Calculated properties

We ran r²SCAN+U+rVV10 on Fe$_{2}$Cr$_{3}$O$_{12}$ in P-1 and found that its modulus of rigidity is 33 GPa and its E-modulus is 81 GPa.